First-principles data

Compound  Symmetry  Case  Functional  Remark  Result
LiBa4AsSe3  P6_3/mmc  -  r2SCAN  -  volume 34 Å³/atom
Pr2BeSb4  P-4m2  -  r2SCAN+rVV10  4f levels left out  calculated band gap 0.0 eV
ZrIrGe  Pnma  -  PBE  -  shear modulus 89 GPa; Young's modulus 230 GPa
ZnMnF5  C2/c  -  r2SCAN+U  -  formation energy -2.7 eV/atom
Na2CdZnSb2  Pmc21  -  PBE  -  calculated least direct gap 0.07 eV
MnFeGa6N8  P3m1  -  r2SCAN  -  magnetic moment 0.1 μB/atom
Cs4Cu2Cd5Se8  I222  -  r2SCAN+rVV10  -  formation energy -0.9 eV/atom
Rb2HgPdF6  P2_1/c  transition: Néel  r2SCAN fit to orders, mean field  -  mean-field Néel temperature by the fit to orders 130 K